First-principles data

crystal & case & method & remark & result \\
\hline
amorphous MoO$_3$ with 4.1 OH/nm² (model of the native oxide on Mo) & reaction Hf(NMe2)4 → Hf(NMe2)3* + NMe2* (Hf(NMe2)4 = tetrakis(dimethylamido)hafnium) at a full inhibitor layer of acetic acid (bound by AcOH + OH* → C2H3O2* + H2O; 4.1 per nm²), less one molecule per cell,, 1.46 nm² cell & optB88-vdW//r2SCAN+rVV10 & not checked against measurements; a structure isn't fully relaxed; from a constrained structure, not a true saddle; one patch of a glass that a learned potential made; the reference layer relaxed to a lower form & energy of the transition state with respect to the separated reactants -1.49 eV; change in transition-state energy on inhibition, inhibited minus uninhibited, most favourable site on each surface -0.12 eV \\
amorphous HfO$_2$ surface with an OH density of 6.7 nm⁻² & reaction O-H* + HfCp2Cl2 → O-Hf(C5H5)Cl2* + CpH (HfCp2Cl2 = dichlorobis(cyclopentadienyl)hafnium) at a full inhibitor layer of bis(dimethylamino)dimethylsilane (bound by SiMe2(NMe2)2 + H* → SiC4H12N* + C2H7N; 1.7 per nm²), 1.19 nm² cell & optB88-vdW//r2SCAN+rVV10 & not checked against measurements; from a constrained structure, not a true saddle; one patch of a glass that a learned potential made & energy of the transition state with respect to the separated reactants 1.58 eV; activation energy E$_a$ referenced to the adsorbed state 2.47 eV; change in transition-state energy on inhibition, inhibited minus uninhibited, most favourable site on each surface 2.31 eV \\